Computed values

| compound | symmetry | theory | remark | mixing energy relative to Cd3SnS2Se2 and Cd3SnS2Te2 in the Pmm2 structure [meV atom⁻¹] |
|---|---|---|---|---|
| Cd3SnS2TeSe | Pmm2 | OFR2 | doubtful: it includes the strain energy of another functional's geometry | 6.857 |